{"compound": "In3Se2S2", "space_group": "R-3m", "method": "r2SCAN+rVV10", "K_0 [GPa]": 42}
{"compound": "Ba2IrO5", "space_group": "Pnma", "system": "(102) surface", "method": "r2SCAN meta-GGA", "surface formation energy [J m⁻²]": 0.7}
{"compound": "tristrontium tungstate", "space_group": "Cc", "method": "HSE06 hybrid DFT", "volume [Å^3/atom]": 14}
{"compound": "K2PdC2", "space_group": "P-3m1", "method": "a calculation of effective masses (r2SCAN on HSE06's structure, without spin-orbit coupling)", "DOS effective mass of electrons m_de [m_0]": 1.04, "density of states effective mass of holes m_dh [m_0]": 9.90, "avg. m_h* [m_0]": 0.83, "smallest vertical gap to the next band up among states near the conduction band edge [eV]": 1.21, "electron effective mass in the lightest direction [m_0]": 0.23, "effective electron mass m_n* in the direction of largest mass [m_0]": 0.75}
{"compound": "Cu6MnTaS8", "space_group": "F-43m", "method": "r2SCAN meta-GGA", "maximum local moment m_max [μB]": 2.25, "μ_0M [T]": 0.00, "E(lowest non-FM order) − E(FM) [meV per magnetic atom]": -6}
{"compound": "lanthanum oxytelluride", "space_group": "P-3m1", "method": "HSE06 hybrid DFT", "theoretical min. direct gap [eV]": 2.17}
{"compound": "Sc6Fe2Hg", "space_group": "Immm", "system": "(100) surface", "method": "r2SCAN meta-GGA", "WF [eV]": 2.9}
{"compound": "GaAl2N3", "space_group": "Cm", "method": "strained cells' levels (r2SCAN, without spin-orbit coupling)", "DP constant for holes [eV]": 3.4}
{"compound": "LuWO4", "space_group": "P2/c", "method": "Boltzmann equation in r2SCAN+U", "remark": "without scattering by spins", "maximum-to-minimum directional phonon thermal conductivity ratio at room temperature from r²SCAN+U": 1.8, "smallest eigenvalue of the κ_lat tensor (r2SCAN+U, T = 300 K) [W m⁻¹ K⁻¹]": 4.53, "κ_l,avg (300 K, phonon BTE, r2SCAN+U) [W m⁻¹ K⁻¹]": 6.61}
{"compound": "ZrNb2C3", "space_group": "Immm", "method": "G₀W₀@r2SCAN", "excited-electron lifetime at 2 eV from one-shot GW [fs]": 7.8, "λ_IMFP of electrons at an energy of 2 eV (G0W0) [nm]": 4.0, "λ_IMFP of electrons at an energy of 5 eV (G0W0) [nm]": 1.2, "inelastic lifetime τ of 2 eV holes in the G0W0 approximation [fs]": 11.1, "inelastic scattering length of holes at 2 eV in the G0W0 approximation [nm]": 8.2}
{"compound": "ordered In0.125Al0.875N", "space_group": "Cm", "method": "G₀W₀@r2SCAN", "G0W0 Fermi surface complexity factor for holes": 1.4, "G0W0 hole effective mass along the lightest direction [m_0]": 1.29, "G₀W₀ quasiparticle hole mass in the direction of largest mass [m_0]": 3.29, "assured hole complexity factor (G0W0)": 1.4, "assured m*_DOS,h (G₀W₀) [m_0]": 2.63}
{"compound": "Bi3MoO7", "space_group": "C2", "method": "r2SCAN with the gap of HSE06, with independent particles", "largest principal value of the long-wavelength refractive index n_∞": 2.68, "single-oscillator energy E_0 [eV]": 4.1}